DFT results

r²SCAN gives Ca2AgSi3(111) surface (space group Fmmm) (outermost layer 2 Si, subsurface 2 Ca) a directionally averaged tensile surface stress of 0.8 N/m.